* bare W(110) versus amorphous Si3N4 with 4.3 NH2 and 4.3 NH per nm², initial uptake of trichloro(cyclopentadienyl)hafnium after the inhibitor aniline (100 Pa; a full layer wherever it stays), precursor at 10 Pa: transition-state theory on r2SCAN+rVV10 (no better than guessing on published processes) (remark: this method missed its lab check on sticking probabilities; first steps on ideal surfaces, not a film's selectivity; one patch of a glass that a learned potential made; the slab has a lower form; this approach missed its lab check on selectivity; uptake on W(110) may be too high) log10 of the W(110)/Si3N4 uptake rate ratio at 150 °C 0.8, log10 of the W(110)/Si3N4 uptake rate ratio at 250 °C 1.6, log10 of the W(110)/Si3N4 uptake rate ratio at 350 °C 2.0